When La<sub>2</sub>NiIn (space group P4/mmm) is calculated with r2SCAN (remark: metallic, and in good metals electrons carry most of the heat), the ratio of bulk to shear moduli (K/G) is 3.40, the longitudinal speed of sound is 3.28 km/s, the shear wave velocity is 1.51 km/s, the average sound speed v<sub>avg</sub> is 1.70 km/s, the Debye temp. is 170 K and the minimum lattice thermal conductivity κ<sub>min</sub> is 0.40 W/m-K.
We ran r2SCAN on Ni<sub>2</sub>TaIn (space group P4/mmm) and found that its DOS at the Fermi level is 0.44 per eV per atom.
We ran r2SCAN on Ni<sub>3</sub>Pt (space group I4/mmm) and found that its Ni 3d contribution to N(E<sub>F</sub>) in states per eV per Ni atom is 1.27 and its Pt 5d contribution to N(E<sub>F</sub>) in states per eV per Pt atom is 0.50.
When C24H24N2O2 (space group P-1) is calculated with r2SCAN+rVV10, the d<sub>NN</sub>(H–N) is 1.02 Å, the d<sub>NN</sub>(C–H) is 1.08 Å, the d<sub>NN</sub>(C–O) is 1.24 Å and the closest C–C contact distance is 1.39 Å.
When ZnMn<sub>4</sub>Se<sub>8</sub> (space group F-43m) is calculated with r2SCAN, the ⟨q<sub>Bader</sub>⟩(Zn) is 0.81 e, the ⟨q<sub>Bader</sub>⟩(Mn) is 1.19 e and the ⟨q<sub>Bader</sub>⟩(Se) is -0.69 e.
When LaNiSi (space group P2<sub>1</sub>/c) is calculated with r2SCAN, the size of the Ni NMR quadrupolar coupling C<sub>Q</sub> is 15.2 MHz, the highest ν<sub>NQR</sub>(Ni) is 8.07 MHz, the EFG V<sub>zz</sub> (Si) is -3.36 ×10²¹ V/m² and the EFG asymmetry parameter η at the Si site is 0.81.
We ran r2SCAN+rVV10 on KSr<sub>2</sub>LaTe<sub>4</sub> (space group P2/m) and found that its density of states effective mass for electrons is 0.72 m₀, its conduction band effective density of states N<sub>c</sub> at room temperature is 1.5e+19 per cm³, its CB1–CB2 separation is 1.03 eV, its hole effective mass m<sub>h</sub>* is 0.83 m₀, its density-of-states mass m<sub>d</sub>* for holes is 1.1 m₀ and its N<sub>v</sub> at room temperature is 3.1e+19 per cm³.
When LiNbSeS (space group P-3m1) is calculated with r2SCAN, the EFG V<sub>zz</sub> (Nb) is -3.07 ×10²¹ V/m², the EFG asymmetry parameter η at the Nb site is 0.00, the size of the Nb NMR quadrupolar coupling C<sub>Q</sub> is 23.7 MHz, the highest ν<sub>NQR</sub>(Nb) is 3.96 MHz, the EFG V<sub>zz</sub> (Se) is -2.75 ×10²¹ V/m² and the EFG asymmetry parameter η at the Se site is 0.00.
We ran r2SCAN+rVV10 on Cu<sub>2</sub>NpI<sub>6</sub> (space group C2/m) and found that its calculated E<sub>g</sub> is 0.0 eV.
We ran r2SCAN+rVV10 on Sr<sub>2</sub>AuBi<sub>2</sub> (space group C2/m) and found that its real part of the relative permittivity at 633 nm is 9.3 and its imaginary part of the dielectric function at 633 nm is 16.
We ran r2SCAN on ScAgZn<sub>4</sub> (space group F-43m) and found that its E<sub>form</sub> is -0.2 eV per atom.
We ran r2SCAN on Ni2P (space group Pnma) and found that its nickel 3d occupation number per atom is 8.8, its occupied Ni 3d band center relative to the Fermi level is -2.73 eV, its phosphorus 3p occupation number per atom is 3.9 and its occupied P 3p band center relative to the Fermi level is -6.03 eV.